Computed values

Compound, Space group, Method, Formation energy [eV per atom]
ZnSnF₆, "R-3, #148", r2SCAN+rVV10, -2.73